DFT results

We ran B3PW91 on Zn substituting for Hg (2-fold site) in Hg3PI3 (space group Pm) (1 in 12) and found that its calculated widest gap near the Fermi level is 2.030 eV and its calculated gap between filled and empty levels is 2.030 eV.
We ran PBE0 on copper-site indium in CuPN2 (space group I-42d) (25% In) (remark: doubtful) and found that its calculated widest gap near the Fermi level is 1.651 eV.
When Sr2HfPtO6 (space group C2/m) is calculated with HSE, the calculated widest gap near the Fermi level is 3.444 eV and the calculated gap between filled and empty levels is 3.444 eV.
We ran LDA on yttrium-site barium in YNbNi2Sn2 (space group R3m) (1 in 4) and found that its calculated widest gap near the Fermi level is 0.215 eV and its calculated gap between filled and empty levels is 0.000 eV.